[r²SCAN] AuSi2P3 (Cc), (11-1) surface: surface formation energy = 0.69 J m-2
[Boltzmann equation in r²SCAN] Lu2Be2CoAlO8 (No. 14), temperature: 300: r2SCAN BTE lattice thermal conductivity at 300 K, averaged over x, y and z = 13.09 W m-1 K-1, lattice thermal conductivity along the least conductive direction at 300 K (r2SCAN) = 10.0 W m-1 K-1, ratio of maximum to minimum directional lattice thermal conductivity at 300 K from the Boltzmann transport equation with the r2SCAN functional = 1.46, mean relative spectral width of the phonon modes at 300 K from Boltzmann transport theory at the r²SCAN level = 0.97 %, relative coherence contribution to the lattice thermal conductivity at 300 K (BTE, r2SCAN) = 2.97 %
[r²SCAN+rVV10] Mg3Zr4N7 (No. 12): reflectivity difference ΔR between polarisations at λ = 1064 nm = 33 points
[r²SCAN+rVV10] Ta3C2 (No. 166): bulk elastic modulus = 298 GPa
[r²SCAN+U] FePd9O10 (No. 10): bulk elastic modulus = 175 GPa
[derived from HSE06, and from the Bethe-Salpeter equation (on r²SCAN's bands, from G0W0's gap), with any spin-orbit correction] SrSbO3 (No. 148), gap: G0W0: excitation energy of the lowest optically active exciton, including any spin-orbit correction = 3.03 eV
[HSE06+D3] TaW4TcS12 (No. 59): magnetic moment = 0.00 μB/atom
[Boltzmann equation in PET-MAD, on a structure that the potential relaxed and DFT didn't] TiTaRu4AlGe (No. 123), temperature: 300: mean lattice thermal conductivity κ_L at 300 K (BTE, machine learning potential) = 18.29 W m-1 K-1, lattice thermal conductivity along the most conductive direction at 300 K from the Boltzmann transport equation with a machine-learned potential = 18.94 W m-1 K-1, smallest principal value of the MLIP-based BTE lattice thermal conductivity tensor at 300 K = 17.00 W m-1 K-1, κ_L anisotropy (max/min) at 300 K from the phonon BTE with an ML potential = 1.11, κ_L,avg (300 K, isotopically pure, BTE, MLIP) = 21.05 W m-1 K-1, mean relative phonon linewidth at 300 K (BTE, machine-learning potential) = 0.34 %